Pt2ZrGe (Cmcm) was studied in r²SCAN, where its (ρλ)_max (worst transport axis) equals 33.0 ×10⁻¹⁶ Ω m². Within r²SCAN, Sc6Zr2Ti (P42/mnm, No. 136) is found to have a (ρλ)_max (worst transport axis) of 31.1 ×10⁻¹⁶ Ω m². Within r²SCAN, RhPt2Cu (P4/mmm, No. 123) is found to have a (ρλ)_max (worst transport axis) of 7.24 ×10⁻¹⁶ Ω m². LaMn2Rh3 (P6/mmm, No. 191) was studied in r²SCAN, where its (ρλ)_max (worst transport axis) equals 22.3 ×10⁻¹⁶ Ω m². V2Ru5SiB2 (P4/mbm, No. 127) was studied in r²SCAN, where its (ρλ)_max (worst transport axis) equals 55.6 ×10⁻¹⁶ Ω m² and its transport spin polarization equals 13 %. Within r²SCAN, ScMgZn6 (Amm2) is found to have a (ρλ)_max (worst transport axis) of 13.9 ×10⁻¹⁶ Ω m². Within r²SCAN, Ba3Cu2Zn4 (P-6m2, No. 187) is found to have a (ρλ)_max (worst transport axis) of 33.8 ×10⁻¹⁶ Ω m². Within r²SCAN, SrLaPt2 (Amm2) is found to have a (ρλ)_max (worst transport axis) of 21.1 ×10⁻¹⁶ Ω m². Ti2Mo (C2/m, No. 12) was studied in r²SCAN, where its (ρλ)_max (worst transport axis) equals 13.7 ×10⁻¹⁶ Ω m². Within r²SCAN, Y2CoZn2 (C2/m, No. 12) is found to have a (ρλ)_max (worst transport axis) of 44.7 ×10⁻¹⁶ Ω m². Within r²SCAN, Ba5Pb3 (I4/mcm, No. 140) is found to have a (ρλ)_max (worst transport axis) of 302 ×10⁻¹⁶ Ω m². Within r²SCAN, Pd7SbTe2 (I4/mmm, No. 139) is found to have a (ρλ)_max (worst transport axis) of 24.2 ×10⁻¹⁶ Ω m². Within r²SCAN, Tb2Ni12As7 (P-6, No. 174) is found to have a (ρλ)_max (worst transport axis) of 51.5 ×10⁻¹⁶ Ω m². Hf2CoB2 (Cmmm, No. 65) was studied in r²SCAN, where its (ρλ)_max (worst transport axis) equals 23.9 ×10⁻¹⁶ Ω m² and its transport spin polarization equals 40 %. Pd2PtZn5 (I4/mmm, No. 139) was studied in r²SCAN, where its (ρλ)_max (worst transport axis) equals 13.5 ×10⁻¹⁶ Ω m². Zr2Ni3P3 (Pnma) was studied in r²SCAN, where its (ρλ)_max (worst transport axis) equals 29.5 ×10⁻¹⁶ Ω m². Within r²SCAN, Sc5ZnSn3 (P63/mcm, No. 193) is found to have a (ρλ)_max (worst transport axis) of 35.2 ×10⁻¹⁶ Ω m². Ti2FePd (P4/mmm) was studied in r²SCAN, where its (ρλ)_max (worst transport axis) equals 27.1 ×10⁻¹⁶ Ω m². BaRhInGe (P4/nmm, No. 129) was studied in r²SCAN, where its (ρλ)_max (worst transport axis) equals 288 ×10⁻¹⁶ Ω m². SrCu9Si2 (I41/amd, No. 141) was studied in r²SCAN, where its (ρλ)_max (worst transport axis) equals 16.0 ×10⁻¹⁶ Ω m². Y3BiTe2 (Immm, No. 71) was studied in r²SCAN+rVV10, where its (ρλ)_max (worst transport axis) equals 18.7 ×10⁻¹⁶ Ω m². Ba2Mg3Ga2 (C2/m, No. 12) was studied in r²SCAN, where its (ρλ)_max (worst transport axis) equals 41.3 ×10⁻¹⁶ Ω m² and its transport spin polarization equals 8 %. Within r²SCAN, HfPd5As (P4/mmm, No. 123) is found to have a (ρλ)_max (worst transport axis) of 28.0 ×10⁻¹⁶ Ω m². Within r²SCAN, LaNi3Al9 (R32, No. 155) is found to have a (ρλ)_max (worst transport axis) of 32.7 ×10⁻¹⁶ Ω m².